Q: What does PBEsol on HSE06 geometries give for an interstitial Fe atom (Fe_i) in monoclinic hafnium(IV) oxide (space group #14) (charge +3, spin 3/2, about Ci symmetry, nucleus: Fe with 4 O at 1.81 to 1.85 Å and 2 Hf at 2.58 to 2.59 Å, part of the defect and with the most spin) (remark: transition-metal guests' couplings missed their lab check; the orbital term is left out, and may be large)?
A: The isotropic ⁵⁷Fe hyperfine coupling constant A_iso is 4.05 MHz and the axial component T of the ⁵⁷Fe hyperfine tensor (A∥ = a_iso + 2T) is -4.86 MHz.

Q: What does ωB97M-V//ωB97X-D3(BJ) give for the gas-phase dissociative ionization e⁻ + SiH2(iPr) → SiH(iPr)⁺ + H + 2 e⁻ (remark: not checked against measurements)?
A: The thermochemical reaction threshold ΔE(0 K) is 10.65 eV.

Q: What does RPBE on rescaled r2SCAN geometries give for an unsupported 4.98-nm-thick nanosheet with (111) faces, made of Ag (metallic silver) (space group #225) (21 atomic layers, 300 K, current along [10-1]) (remark: not checked against measurements)?
A: The ballistic conductance divided by width (G_b/W) is 56.0 G₀/nm, the ballistic conductance per unit cross-sectional area is 0.850 ×10¹⁵ S/m², the ballistic conductance per unit area normalised by its bulk value is 0.981 and the conductivity ratio σ/σ_bulk assuming equal, constant relaxation times is 0.953.

Task: estimate the ωB97M-V//ωB97X-D3(BJ) result for gaseous ReO2Cl (name: chlorodioxorhenium).
Answer: Re 5d character of the excess-electron orbital in the relaxed anion 69 %, O 2p character of the excess-electron orbital in the relaxed anion 16 %, Cl 3p character of the excess-electron orbital in the relaxed anion 9 % and r_rms (added-electron orbital, anion at its optimized geometry) 1.5 Å

Task: estimate the ωB97X-D3(BJ) result for gaseous YCl2(NCO) (name: dichloro(isocyanato)yttrium).
Answer: zero-point vibrational energy (ZPVE) 0.409 eV, min. harmonic vib. freq. 22 cm⁻¹ and highest harmonic frequency ω_max 2320 cm⁻¹

Q: What does r2SCAN meta-GGA give for H_i in a-In-Zn-O (In:Zn = 2:1) (charge -1, as a hydroxyl whose O is bonded to In at 2.14 Å, In at 2.17 Å, with the next O 1.9 Å from H) (remark: a learned potential made the glass; this method's wavenumbers just missed their lab check)?
A: The ω(O-H), harmonic stretch is 3509 cm⁻¹, the O–H bond length is 0.976 Å and the H Bader charge is 0.60 e.

Task: estimate the DFT (PBEsol) result for wurtzite GaN with 6.25% Be on the cation sublattice compensated by V_N on 2.08% of N sites (stress-free, one quasi-random Ga45Be3N47 cell) (remark: not checked against measurements).
Answer: longitudinal wave velocity along the c axis at constant electric displacement 7.91 km s⁻¹

Q: What does r2SCAN with HSE06 band edges give for Ir substituting for Ga (Ir_Ga) in ZnInGaO4 (IGZO) (space group #160) (remark: such peaks were too low in GaN)?
A: The photoluminescence peak energy for radiative recombination of a conduction-band electron with the defect in charge state +2 is 1.33 eV.

Task: estimate the CCSD(T)//ωB97X-D3(BJ) result for the homogeneous gas-phase silylation step WF6 + SiH2Cl2 → W(SiHCl2)F5 + HF (remark: not checked against measurements; its basis overbinds saddles with such heavy atoms, so the barrier is probably too low).
Answer: enthalpy barrier at 298 K with respect to the free reactants on the singlet potential energy surface 211.2 kJ mol⁻¹

Q: What does PBEsol ΔSCF on r2SCAN+rVV10 geometries give for a C atom (in C5H4; bonded to 2 C, and to 3 Ru of the surface) of the adsorbed product of the step C5H5* → C5H4* + H* (earlier: Cp is adsorbed alone) on adsorbate-free Ru(0001) (coverage 0.99 per nm²) (remark: not checked against measurements; the product may have lower forms)?
A: The core-level C 1s binding-energy shift (relative to C bonded to H and 2 C in gaseous CpH, 1.35 and 1.46 Å from its heavy neighbours, after adding the adsorbate-free surface's work function) is -1.25 eV.

Task: estimate the HSE06 on r2SCAN+rVV10 geometries result for a periodic (101) heterostructure of rutile-structured TiO2 and SnO2 (1 and 1 cation planes in turn, stress-free, space group Pc) (remark: not checked against measurements).
Answer: calculated band-gap energy 3.62 eV

Q: What does HSE06 ΔSCF on r2SCAN+rVV10 geometries give for a surface O atom (bonded to Si, and to Mo of the adsorbate; 0.5 Å below the adsorbate-free surface's top heavy atom) beside the adsorbed product of the step O-MoCl4* + NH3 → O-MoCl3(NH2)* + HCl (earlier: MoCl5 binds at O-H and loses Cl as HCl) on α-cristobalite SiO2(101) with 4.9 single silanols per nm² (coverage 0.61 per nm²) (remark: its lab check passed, but had no case like this; the product may have lower forms)?
A: The oxygen 1s ionisation energy referred to the adsorbate-free surface's vacuum level after calibration against a single measured line is 538.34 eV and the O 1s CLS relative to the substrate component is 0.39 eV.

Q: What does B3LYP-D4/C-PCM give for the third intermediate in the aqueous cleavage of the Ge-O bond of Ge(OH)F2-OGe(OH)3 (a cluster model of GeO2) by HF2⁻ (3 further explicit waters, etchant at 1 mol/L, associative path; at this point: adduct)?
A: The distance between the central Ge and the leaving O is 2.007 Å.

Task: estimate the r2SCAN+rVV10 result for the reaction Hf(NEtMe)4 → Hf(NEtMe)3* + NEtMe* (dissociative adsorption) on bare TiN(100) facet (1.16 nm² cell) (remark: this method missed its lab check on barriers; crowded by its periodic images).
Answer: relative energy of the transition state (zero = separated reactants) -1.79 eV and reverse activation barrier E_a(rev) 0.62 eV

Task: estimate the r2SCAN meta-GGA result for a Ga atom (bonded to 4 O; to 5 O without the defect; 3.86 Å from the defect) at interstitial H (charge +1; as a hydroxyl; nearest metals Zn at 2.4 Å, Zn at 2.4 Å, In at 2.7 Å, In at 2.8 Å and In at 2.8 Å) in non-crystalline In–Ga–Zn oxide with [In]:[Ga]:[Zn] = 2:1:3 (remark: such values missed their lab check; a learned potential made the glass).
Answer: gallium-71 quadrupolar coupling C_Q -10.8 MHz and η_Q 0.47

Task: estimate the ωB97M-V/SMD//B3LYP-D4 result for the aqueous cleavage of the Si-Ge bond of SiH(GeH3)(SiH3)-GeH3 (a cluster model of SiGe) by OH⁻ (3 further explicit waters, etchant at 1 mol/L, direct path with no adduct) (remark: this method missed its lab check).
Answer: relative Gibbs energy of the pre-reactive complex (25 °C, separated reactants as zero) 28.6 kJ mol⁻¹, ΔG‡(TS1) from separated reactants for Si–O formation, Si–Ge cleavage and H transfer at 25 °C 66.3 kJ mol⁻¹, ΔG(INT) relative to isolated reactants (bond cleaved, new group on central atom, T = 25 °C) 22.7 kJ mol⁻¹, Gibbs free energy change from the isolated reactants to the second transition state (hydrogen transfer) at 25 °C 33.1 kJ mol⁻¹ and free energy of the product complex with respect to the isolated reactants at 25 °C -44.1 kJ mol⁻¹